First-principles data

| Crystal | Symmetry | Method | Remark | Maximum zone-center phonon frequency (no LO-TO splitting) [cm-1] |
|---|---|---|---|---|
| orthorhombic HfNb2 | #65 | r²SCAN | without LO-TO splitting | 204 |